| compound | symmetry | case | functional | remark | result |
|---|---|---|---|---|---|
| MgHg2ZnS4 | R3m | - | WC | - | hole conductivity effective mass (directional harmonic mean) 0.227 mₑ |
| InGa6P7 | R3m | - | DFT-r2SCAN | - | hole conductivity effective mass (directional harmonic mean) 0.337 mₑ |
| InAl3B2N6 | P3m1 | 10 GPa | DFT-PBEsol | - | hole conductivity effective mass (directional harmonic mean) 0.986 mₑ |
| C6H8O4 | P1 | 1 GPa | DFT-r2SCAN | - | hole conductivity effective mass (directional harmonic mean) 4.304 mₑ |
| SrK6F8 | R-3 | - | DFT-r2SCAN | doubtful | hole conductivity effective mass (directional harmonic mean) 5.297 mₑ |
| CaCdNb4O12 | C2/m | -1.5% uniaxial strain along [010] | DFT-PBEsol | doubtful | hole conductivity effective mass (directional harmonic mean) 1.381 mₑ |
| MgMoN2 | P6_3mc | - | SCAN | - | hole conductivity effective mass (directional harmonic mean) 0.705 mₑ |
| N | P-1 | at 3 GPa | r²SCAN+D3(BJ) | - | hole conductivity effective mass (directional harmonic mean) 4.028 mₑ |
| C8H32B6CrO2 | P21/c | at 3 GPa | DFT-HSE06 | not the ground state; doubtful: the run may have ended in a false, metastable or unconverged electronic or spin state | hole conductivity effective mass (directional harmonic mean) 8.778 mₑ; max. atomic spin moment ms 1.601 μB |
| β-beryllium monoxide | - | - | DFT (LDA) | - | hole conductivity effective mass (directional harmonic mean) 1.178 mₑ |
| RaCaScPO6 | F-43m | with the lattice vectors of RaCaScSbO6 | DFT-PBEsol | doubtful | hole conductivity effective mass (directional harmonic mean) 1.521 mₑ |
| ScTiTaO6 | P-31c | - | TPSS | - | hole conductivity effective mass (directional harmonic mean) 1.161 mₑ |